Simulation summary

crystal & space group & system & theory & remark & result \\
\hline
rutile GeO$_{2}$ & P4$_{2}$/mnm & Tc dopant on a Ge site, charge +1, spin 1, about C2h symmetry, nucleus: O with 3 Ge at 1.88 to 1.91 Å, 3.45 Å from the atom with the most spin, mean of 4 alike & DD-PBE0 on HSE06 geometries & the ground state is unsure & a$_{iso}$(¹⁷O) -3.77 MHz; anisotropic ¹⁷O hyperfine coupling constant b (A∥ = a + 2b) -0.62 MHz; ¹⁷O quadrupolar coupling constant C$_{Q}$ 8.10 MHz; site spin magnetisation (Voronoi-cell integration) 0.007 electrons \\
monoclinic ZrO$_{2}$ & - & Ta–H complex (Ta$_{Zr}$–H$_{i}$), charge -1, spin 1/2, about C1 symmetry, nucleus: O with 2 Zr at 2.02 to 2.11 Å, 1 Ta at 2.09 Å and 1 H at 2.15 Å, 2.09 Å from the atom with the most spin & DD-PBE0 on HSE06 geometries & - & a$_{iso}$(¹⁷O) 3.04 MHz; anisotropic ¹⁷O hyperfine coupling constant b (A∥ = a + 2b) -3.24 MHz; ¹⁷O quadrupolar coupling constant C$_{Q}$ -1.96 MHz; site spin magnetisation (Voronoi-cell integration) 0.035 electrons \\
wurtzite ZnO & P6$_{3}$mc & Ag–In complex (Ag$_{Zn}$–In$_{Zn}$), charge +1, spin 1/2, about C1 symmetry, nucleus: O with 3 Zn at 1.97 to 1.98 Å and 1 Ag at 2.19 Å, 2.19 Å from the atom with the most spin & r2SCAN on HSE06 geometries & in a test radical the isotropic part was over 25% off the all-electron value & a$_{iso}$(¹⁷O) -46.9 MHz; anisotropic ¹⁷O hyperfine coupling constant b (A∥ = a + 2b) -27.8 MHz \\
alpha-Al2O3 & R-3c & Ca on Al's site next to Cl on O's site, charge +1, spin 1/2, about C1 symmetry, nucleus: O with 4 Al at 1.84 to 1.98 Å, 2.76 Å from the atom with the most spin & PBEsol on HSE06 geometries & - & a$_{iso}$(¹⁷O) -2.49 MHz; anisotropic ¹⁷O hyperfine coupling constant b (A∥ = a + 2b) -5.78 MHz; ¹⁷O quadrupolar coupling constant C$_{Q}$ 1.93 MHz; site spin magnetisation (Voronoi-cell integration) 0.034 electrons \\